DFT results

Na4NiFe2O6 (sodium nickel iron oxide) (C2/m) by PBE+U => lattice constant a 7.960 Å, lattice constant b 5.779 Å, lattice constant c 7.901 Å, β of the conventional cell 90.10 °
Li-Mg compound Li2Mg (Cmcm) by PBE => calculated band gap 0.0 eV
WPb2 (P6222) by PBEsol => density of states within about 0.2 eV of the Fermi level 0.699 states/eV per atom
In2AlGaO6 (indium aluminum gallium oxide) (R3), ε_biax = +0.8% in the (0001) plane by PBEsol => strain normal to the (0001) plane -0.691 %